First-principles data

r2SCAN+U run on orthorhombic Na₂CaVO(PO₄)₂ (Pnma) finished: u_rms(Na) along a at 298 K = 0.117 Å, r.m.s. amplitude of vibration of sodium parallel to the b axis at 298 K = 0.106 Å, rms displacement of Na along c at 298 K = 0.111 Å, u_rms(Ca) along a at 298 K = 0.085 Å, r.m.s. amplitude of vibration of calcium parallel to the b axis at 298 K = 0.080 Å, rms displacement of Ca along c at 298 K = 0.093 Å
r2SCAN run on open-framework elemental silicon (Si24) (Cmcm) finished: u_rms(Si) along a at 298 K = 0.081 Å, r.m.s. amplitude of vibration of silicon parallel to the b axis at 298 K = 0.077 Å, rms displacement of Si along c at 298 K = 0.081 Å
r2SCAN+U run on monoclinic Ca₂MnSbO₆ (P2₁/m) finished: u_rms(Ca) along a at 298 K = 0.088 Å, r.m.s. amplitude of vibration of calcium parallel to the b axis at 298 K = 0.083 Å, rms displacement of Ca along c at 298 K = 0.080 Å, u_rms(Mn) along a at 298 K = 0.071 Å, r.m.s. amplitude of vibration of manganese parallel to the b axis at 298 K = 0.058 Å, rms displacement of Mn along c at 298 K = 0.065 Å
r2SCAN+rVV10 run on orthorhombic SrHgGeSe₄ (Ama2) finished: u_rms(Sr) along a at 298 K = 0.118 Å, r.m.s. amplitude of vibration of strontium parallel to the b axis at 298 K = 0.125 Å, rms displacement of Sr along c at 298 K = 0.141 Å, u_rms(Hg) along a at 298 K = 0.295 Å, r.m.s. amplitude of vibration of mercury parallel to the b axis at 298 K = 0.185 Å, rms displacement of Hg along c at 298 K = 0.112 Å